Calculated properties

formula & case & method & remark & lower bound on the imaginary frequency of the transition state [1/cm] \\
\hline
a-InGaZnO4 surface with an areal OH density of 6.9 × 10¹⁴ cm⁻² & reaction O-H* + SiHCl3 → O-SiHCl2* + HCl (first ligand exchange), slab area 1.16 nm² per cell & r2SCAN+rVV10 & one patch of a glass that a learned potential made; so low a frequency is only rough & 109 \\
H-covered Si0.75Ge0.25(001)-2×1, strained to the lattice of Si (−1.0%) & reaction Si3H8(g) + H* → SiH3* + Si2H6(g) (exchange with a surface group; the molecule's Si atom gives one of its own H atoms to the leaving group, and takes the surface's) at a surface Si atom, 2.36 nm² cell & r2SCAN+rVV10 & one random arrangement of the alloy & 56 \\
Si0.5Ge0.5(100) fully covered by OH–Si–Ge–H dimers, with the adsorbates on alternating sides of the row & etch step (*Ge)2(*GeH)Si(OH) + HF(g) + H2O(g) → (*Ge)2(*GeH)SiF + H2O(g) + H2O(g) (HF replacing OH, with H2O as the proton's relay), fourfold-coordinated Si, initially 1.66 Å from O and 2.39/2.39/2.46 Å from its Ge neighbors, 1.66 Å bond dissociates, 1.22 nm² simulation cell & r2SCAN+rVV10 & one random arrangement of the alloy; the saddle covers only part of the step; so low a frequency is only rough & 125 \\
α-cristobalite SiO2(101) with 4.9 single silanols per nm² & etch step (*O)3Si(NH2) + H2O(g) → (*O)2Si(NH2)(OH) + *OH (H2O breaking the Si-O back bond), 1.63 nm² cell & r2SCAN+rVV10 & so low a frequency is only rough & 59 \\
H-covered Si(001)-2×1 with unrebonded SB steps & reaction Si3H8(g) + H* → Si2H5* + SiH4(g) (exchange with a surface group; the molecule's Si atom gives one of its own H atoms to the leaving group, and takes the surface's) at a surface Si atom at a step's edge, 4.73 nm² cell & r2SCAN+rVV10 & - & 88 \\
chlorinated (0001) surface of α-Al2O3 bearing 5.1 terminal chlorine atoms and 5.1 bridging OH groups per square nanometer & etch step *AlCl + *O + HF(g) + HF(g) → *AlCl-F + *O-H + HF(g) (HF splitting its H-F bond over AlCl and O, with a second HF as the proton's relay), supercell cross-section 1.37 nm² & r2SCAN+rVV10 & the saddle covers only a later part of the step; so low a frequency is only rough & 137 \\
bare wurtzite ZnO(10-10) & etch step PF3(g) → F (on 2 Zn) + PF2 (on 1 O and 1 Zn) (PF3 breaking its P-F bond), 1.34 nm² cell & r2SCAN+rVV10 & the saddle covers only a later part of the step; so low a frequency is only rough & 73 \\
amorphous Si2N2O with 1.7 NH2, 3.4 OH and 3.4 NH per nm² & etch step (*NH)2(*O)Si(OH) + HF(g) + NH3(g) → (*NH)2(*O)SiF + H2O(g) + NH3(g) (HF replacing OH, with NH3 as the proton's relay), at the Si that starts bonded to O at 1.62, O at 1.66, N at 1.70 and N at 1.73 Å, whose 1.62 Å bond breaks, 1.18 nm² cell & r2SCAN+rVV10 & one patch of a glass that a learned potential made; one site of one small amorphous model; the saddle covers only a later part of the step; the surface is metastable, as it has a lower form; so low a frequency is only rough & 37 \\